DFT results

1. Cr3O8 (space group C2/m): r2SCAN+U+rVV10 formation energy -1.61 eV/atom
2. Ba4CaMn2MoO12 (space group R3m): Boltzmann equation in r2SCAN+U share of the lattice thermal conductivity that is tunnelling between modes at 300 K by the Boltzmann equation in r2SCAN+U 34.72 %, mean width of the phonons, as a share of their frequency, in r2SCAN+U at 300 K 4.1 %
3. Cu3In (space group P63/mmc): GGA-PBEsol volume 13.6 Å³/atom
4. ordered W0.5Mo0.5 (space group Cmmm), (1 1 2) face: r²SCAN work function 4.36 eV
5. In2GeS (space group I-42d): G0W0 with spin-orbit coupling theoretical band gap 0.49 eV
6. ReAl2 (space group Fddd): r²SCAN volume 14.3 Å³/atom
7. As4Te3 (space group R-3m): r2SCAN+rVV10 volume 26.0 Å³/atom
8. NaYSe2 (space group R-3m): r²SCAN density 4.39 g/cm³, energy above competing phases -147 meV/atom, cohesive energy 4.57 eV/atom
9. BiZn2VO6 (space group P-1): r2SCANh volume 12.9 Å³/atom
10. AgCu2SbTe4 (space group I-42m), (1 0 2) face: r2SCAN+rVV10 surface energy 0.40 J/m2
11. Mg2ScSbO6 (space group R3), (2-1-16) face: r²SCAN surface energy 1.72 J/m2
12. RaSr2MgSi2O8 (space group P-3m1): HSE theoretical band gap 6.41 eV
13. La2Ni2Au (space group Cmmm): phonons alone in r2SCAN, at 300 K mean free path of electrons at 300 K in r2SCAN 4.1 nm
14. Mg2VN3 (space group Cmc21): Kwant, on bands from HSE06 with spin-orbit coupling (remark: or more, for an indirect gap, without phonons) tunnelling resistance at zero bias 5 log₁₀ of Ω cm²
15. TiTa3C4 (space group I4/mmm): r²SCAN bulk modulus 323 GPa
16. Ba5Bi2O2 (space group P4/mmm), (101) surface: r²SCAN surface energy 0.48 J/m2